Computed values

Cu2AsO4 (I41/amd, #141); r2SCAN (remark: the magnetic order is undecided); magnetic moment: 0.14 μB per atom
Y7GeW8O32 (P1, #1); r2SCAN+U; magnetic moment: 0.00 μB per atom
Ga2Pt5Sc (P4/mmm, #123); r2SCAN; magnetic moment: 0.00 μB per atom
Li5Y5Al4Si2P4N20 (I-4); r2SCAN; magnetic moment: 0.00 μB per atom
Hf3Si (P42/n, #86); r2SCAN; magnetic moment: 0.00 μB per atom
Cd2NiTi6 (I4/mmm, #139); r2SCAN (remark: the magnetic order is undecided); magnetic moment: 0.00 μB per atom
RuBaO4 (P21/c, #14); r2SCAN; magnetic moment: 0.00 μB per atom
LaMnO3 (Pnma); HSE06; magnetic moment: 0.00 μB per atom